Computed values

Task: estimate the r²SCAN result for Ta2NbC3 [Immm].
Answer: density of states within about 0.2 eV of the Fermi energy 0.301 states/eV per atom

Q: What does GGA-PBEsol give for L12 Fe3Pt [Pm-3m]?
A: The density of states within about 0.2 eV of the Fermi energy is 1.089 states/eV per atom, the average band velocity magnitude at E_F is 2.917 10⁵ m/s, the spin polarisation near the Fermi level is -63.37 % and the maximum site-projected spin moment is 2.687 μB.
In experiments on Fe3Pt (Pm-3m), the ordered moment is 2.7 μB (ordered fcc, for Fe).

Task: estimate the GGA-PBEsol result for In3NPAs [P3m1, no. 156].
Answer: density of states within about 0.2 eV of the Fermi energy 0.117 states/eV per atom

Task: estimate the GGA-PBE result for the (11-20) surface of Ta2CAl [R-3m] (4.6 Å film).
Answer: density of states within about 0.2 eV of the Fermi energy 0.613 states/eV per atom

Task: estimate the GGA-PBEsol result for a (11-20) thin film of SrAlGe (about 11 Å thick, orientation given in the ordered crystal's axes, with copper in place of the outermost aluminum).
Answer: density of states within about 0.2 eV of the Fermi energy 0.336 states/eV per atom

Task: estimate the GGA-PBE result for TiVSi4 [Amm2, no. 38].
Answer: density of states within about 0.2 eV of the Fermi energy 0.524 states/eV per atom

Q: What does GGA-PBE give for the (11-20) surface plane of CoPd [P-6m2, no. 187] (film thickness 9.3 Å)?
A: The density of states within about 0.2 eV of the Fermi energy is 1.200 states/eV per atom, the spin polarisation near the Fermi level is -79.51 % and the maximum site-projected spin moment is 2.018 μB.

Task: estimate the DFT-LDA result for an isolated sheet of TaSSe [R3m, no. 160] (1-layer slab).
Answer: density of states within about 0.2 eV of the Fermi energy 0.818 states/eV per atom

Q: What does GGA-PBE give for a (110) thin film of NiAg (thickness: approx. 8 Å)?
A: The density of states within about 0.2 eV of the Fermi energy is 1.402 states/eV per atom, the spin polarisation near the Fermi level is -72.20 % and the maximum site-projected spin moment is 0.489 μB.

Task: estimate the rev-vdW-DF2 result for PtTe [R-3m].
Answer: density of states within about 0.2 eV of the Fermi energy 0.487 states/eV per atom and average band velocity magnitude at E_F 7.723 10⁵ m/s

Q: What does RPBE give for SnSi [I-4m2]?
A: The density of states within about 0.2 eV of the Fermi energy is 0.408 states/eV per atom and the average band velocity magnitude at E_F is 12.40 10⁵ m/s.

Task: estimate the r²SCAN result for WP [I41md].
Answer: density of states within about 0.2 eV of the Fermi energy 0.497 states/eV per atom and average band velocity magnitude at E_F 5.056 10⁵ m/s

Q: What does r²SCAN+rVV10 give for a (100) thin film of ZrAl3 (zirconium trialuminide) (thickness: approx. 8 Å)?
A: The density of states within about 0.2 eV of the Fermi energy is 0.620 states/eV per atom.

Q: What does r²SCAN give for the (10-10) surface plane of dhcp elemental potassium [P63/mmc, no. 194] (film thickness 8.2 Å)?
A: The density of states within about 0.2 eV of the Fermi energy is 0.874 states/eV per atom.

Task: estimate the GGA-PBEsol result for the (11-20) surface plane of Ti4C3N [R-3m, no. 166] (film thickness 7.6 Å).
Answer: density of states within about 0.2 eV of the Fermi energy 0.336 states/eV per atom

Q: What does GGA-PBE give for the (100) surface plane of orthorhombic perovskite calcium ruthenium trioxide (film thickness 11.1 Å)?
A: The density of states within about 0.2 eV of the Fermi energy is 0.580 states/eV per atom, the spin polarisation near the Fermi level is -22.35 % and the maximum site-projected spin moment is 1.213 μB.

Q: What does r²SCAN give for the (100) surface plane of LaNiSi [I41md, no. 109] (film thickness 4.2 Å)?
A: The density of states within about 0.2 eV of the Fermi energy is 0.867 states/eV per atom.

Task: estimate the GGA-PBEsol result for Ga2Al3 [C2/m, no. 12].
Answer: density of states within about 0.2 eV of the Fermi energy 0.402 states/eV per atom

Task: estimate the MS2 result for an isolated sheet of NbSSe [R3m, no. 160] (2-layer-thick film).
Answer: density of states within about 0.2 eV of the Fermi energy 0.875 states/eV per atom

Task: estimate the GGA-PBE result for the (001) surface plane of CoNiAl2 [Cmcm, no. 63] (film thickness 8.2 Å).
Answer: density of states within about 0.2 eV of the Fermi energy 0.579 states/eV per atom and maximum site-projected spin moment 0.002 μB

Q: What does DFT-LDA give for BaSrSi4 [I-4m2, no. 119]?
A: The density of states within about 0.2 eV of the Fermi energy is 0.290 states/eV per atom.

Task: estimate the GGA-PBE result for the (11-20) surface of RuIr [P-6m2] (6.8 Å film).
Answer: density of states within about 0.2 eV of the Fermi energy 1.411 states/eV per atom

Q: What does r²SCAN give for a (110) thin film of RuAl (ruthenium monoaluminide) (thickness: approx. 12 Å)?
A: The density of states within about 0.2 eV of the Fermi energy is 0.838 states/eV per atom.

Q: What does RPBE give for the (11-20) surface plane of TaSiC2 [R3m, no. 160] (film thickness 9.6 Å)?
A: The density of states within about 0.2 eV of the Fermi energy is 0.239 states/eV per atom.

Task: estimate the GGA-PBEsol result for the (10-10) surface plane of C14 TaCo2 (film thickness 4.1 Å).
Answer: density of states within about 0.2 eV of the Fermi energy 1.529 states/eV per atom

Task: estimate the DFT-LDA result for the (11-20) surface of PbSiGe2 [P3m1] (10.6 Å film).
Answer: density of states within about 0.2 eV of the Fermi energy 0.346 states/eV per atom

Task: estimate the revPBE result for the (010) surface of TiNbAl4 [Amm2] (7.8 Å film).
Answer: density of states within about 0.2 eV of the Fermi energy 0.664 states/eV per atom

Task: estimate the GGA-PBEsol result for the (11-20) surface plane of niggliite (PtSn) (film thickness 6.2 Å).
Answer: density of states within about 0.2 eV of the Fermi energy 0.416 states/eV per atom

Task: estimate the GGA-PBEsol result for the (111) surface plane of L12 PtNi3 [Pm-3m, no. 221] (film thickness 6.2 Å).
Answer: density of states within about 0.2 eV of the Fermi energy 1.836 states/eV per atom, spin polarisation near the Fermi level -72.18 % and maximum site-projected spin moment 0.765 μB

Task: estimate the GGA-PBE result for the (11-20) surface plane of Zr2CN [R-3m, no. 166] (film thickness 8.2 Å).
Answer: density of states within about 0.2 eV of the Fermi energy 0.274 states/eV per atom

Q: What does GGA-PBE give for the (110) surface of MgZnSe2 [P4/mmm] (8.2 Å film)?
A: The density of states within about 0.2 eV of the Fermi energy is 0.101 states/eV per atom.

Q: What does RPBE give for GaAlBi2 [P3m1, no. 156] (remark: doubtful)?
A: The density of states within about 0.2 eV of the Fermi energy is 0.031 states/eV per atom.